Simulation summary

We ran r²SCAN on a CoIn/a-HfSiO₄ gate stack (remark: a learned potential made the glass; this method failed a lab check: effective work function on HfO₂) and found that its effective work function is 4.34 eV.